ZnSn₂MgO₄ (space group P4/mmm) by RPBE (remark: doubtful: the cell and its end members may not have kept one structure) -> energy of mixing from Mg3ZnO4 and Sn3ZnO4 in the Pm-3m structure 153.1 meV/atom